crystal, case, method, σn at ε = 16.5% [GPa]
bcc Mo Σ3(111)[1-10] STGB (interstitial H at the boundary), "one H atom per 0.17 nm² of boundary, pulled along its normal at 0 K with the lateral lattice held, 30-site bicrystal 4.5 Å across at its narrowest with boundaries 14 Å apart, strain counted from the clean bicrystal's length, tension positive", RPBE, 29.8